formula & symmetry & case & functional & remark & result \\
\hline
gaseous SiF2(NiPr2) & - & name: (diisopropylamido)difluorosilicon & ωB97M-V//ωB97X-D3(BJ) & - & E(cation//cation) − E(cation//neutral) -1.20 eV; anion energy change on optimisation from the neutral molecule's geometry -0.90 eV \\
isolated GaN(10$\bar{1}$0) slab of 6 cation planes built from the P6_3mc wurtzite phase & - & 2 by 1 cell, each surface having taken up 1 NH$_3$ for every 33 Å² & r2SCAN+rVV10 & not checked against measurements; sensitive to the arrangement of H; the k-mesh can miss a band edge & ionisation energy (mean of both faces) 5.39 eV; electron affinity averaged over both surfaces 3.08 eV; calculated bandgap (counting any surface states) 2.31 eV \\
amorphous In-Ga-Zn oxide (In:Ga:Zn = 1:1:4) & - & O atom (neighbours Zn at 1.93 Å (which has 2 O), Zn at 2.05 Å (4 O), In at 2.14 Å (5 O), In at 2.15 Å (5 O); 3.14 Å from the defect) at an O vacancy (charge 0; the missing O was bonded to 1 In and 3 Zn; nearest metals Zn at 1.5 Å, Zn at 1.7 Å, Zn at 1.8 Å, In at 2.3 Å and Zn at 3.3 Å), 1 eV broadening, energy scale calibrated to ZnO's measured peak & r2SCAN with a full core hole & such values missed their lab check; a learned potential made the glass & oxygen K-edge photoabsorption onset (defined by σ reaching 0.25 Mb) 531.57 eV; centroid energy of the O K-edge absorption spectrum between 528 and 548 eV 538.73 eV; O K-edge XAS peak position (1st of 3 peaks) 533.6 eV; O K-edge XAS peak position (peak 2 of 3) 538.5 eV; hν at O K-edge XAS peak 3 of 3 545.6 eV \\
H-covered Si$_{0.5}$Ge$_{0.5}$(100)-(2×1) in which both atoms of every dimer carry one H each & - & AsH3 adsorbed, in-plane cell area 1.22 nm² & transition-state theory on HSE06-D3(BJ)//r2SCAN+rVV10 & not checked against measurements; one random arrangement of the alloy & log10 of the rate constant for non-dissociative desorption in s⁻¹ at 150 °C 11.4; log10 of the rate constant for non-dissociative desorption in s⁻¹ at 250 °C 12.0; log10 of the rate constant for non-dissociative desorption in s⁻¹ at 350 °C 12.3; log10 of the rate constant for non-dissociative desorption in s⁻¹ at 450 °C 12.6 \\
monoclinic gallia & - & point defect Ca$_\text{Ga}$, 4i Wyckoff site, 6 O neighbours, mean distance 2.00 Å, chemical potentials set to the elemental phases & HSE06 & a lower state may be missing; not checked against measurements & defect formation enthalpy with the Fermi energy at midgap -0.18 eV; q minimizing the formation energy E$_f$(q) at E$_F$ = E$_g$/2 above the VBM -1 e; formation energy in the +1 charge state with the Fermi level at the valence band maximum 0.87 eV; formation energy in the 0 charge state with the Fermi level at the valence band maximum 1.21 eV; formation energy in the -1 charge state with the Fermi level at the valence band maximum 1.94 eV \\
amorphous InGaZnO4 & - & H atom (neighbours Zn at 1.71 Å (which has 3 O), In at 1.82 Å (4 O); nearest O at 2.59 and 2.68 Å) at an O vacancy holding two H (charge 0; as two H on metals; the missing O was bonded to 2 In, 1 Ga and 1 Zn; nearest metals In at 2.1 Å, Zn at 2.2 Å, Ga at 2.3 Å, In at 2.6 Å and Zn at 3.0 Å) & r2SCAN & such values missed their lab check, which had only other elements; a learned potential made the glass & nuclear quadrupole coupling constant C_Q of ²H 0.071 MHz; quadrupolar asymmetry parameter η$_Q$ 0.26 \\
bare TiN(100) & - & reaction [C2H5O]* + Mo(PhEt)2 → [C2H5O]Mo(PhEt)* + PhEt (Mo(PhEt)2 = bis(ethylbenzene)molybdenum) at a full inhibitor layer of ethanol (bound by EtOH → C2H5O* + ½ H2; 6.7 per nm²), less one molecule per cell,, 1.78 nm² cell & r2SCAN+rVV10 & not checked against measurements; the separated products may be too high & reaction energy between isolated reactants and isolated products 1.41 eV \\
etch reaction of Si(OH)$_3$-SiH$_3$ with NH$_4$⁺/F⁻ (silicon cluster model, Si-Si bond breaking, aqueous) & - & reactants plus 3 explicit H2O, preformed etchant complex conc. 1 M, associative mechanism & r2SCAN-D4/SMD//B3LYP-D4 & this method missed its lab check & Gibbs energy ΔG of the post-reactive complex relative to the reactants at infinite separation (25 °C) -90.9 kJ/mol \\
reaction of [Zn(H$_2$O)$_6$]²⁺ with C$_3$H$_2$O$_4$²⁻ in water to give [Zn(C$_3$H$_2$O$_4$)(H$_2$O)$_4$] and 2 H$_2$O & - & ligand, in any protonation state: malonate & ωB97M-V/SMD//B3LYP-D4 with no outer waters & this method missed its lab check; the method's mean absolute error on like measurements is 8.1 log units & log10 K$_{assoc}$ at T = 25 °C 13.0; ΔG° of reaction at 25 °C -74.3 kJ/mol \\
amorphous WO$_3$ with an OH density of 4.1 nm⁻², as a model of native W oxide & - & reaction [C4H9S]* + MoO2Cl2 → Cl* + [C4H9S]MoO2Cl at a full inhibitor layer of butanethiol (bound by BuSH + OH* → C4H9S* + H2O; 4.1 per nm²), less one molecule per cell,, in-plane cell area 1.46 nm² & rev-vdW-DF2//r2SCAN+rVV10 & not checked against measurements; from a constrained structure, not a true saddle; one patch of a glass that a learned potential made & transition-state level, with the zero of energy at the separated reactants 0.41 eV; transition-state energy relative to the adsorbed state 1.15 eV \\
Pt2CuIn & P4/mmm & r2SCAN structure & r2SCAN + spin-orbit coupling + Boltzmann transport with a constant mean free path & the same calculation in r2SCAN missed its lab check & n$_H$(295 K) from the magnitude of the mean Hall coefficient 1.76 ×10²² cm⁻³; Hall mobility at 295 K normalized to a 1 nm mean free path 2.24 cm² V⁻¹ s⁻¹ \\
reaction Mo(cyclo[CCHCHCHCH])(Cp)* → Mo(Cp)* + cyclo[CCHCHCHCH]* on Mo(110) & - & - & optB88-vdW//rev-vdW-DF2 & this method puts whole depositions too far uphill & energy of reaction with all species adsorbed separately 0.30 eV \\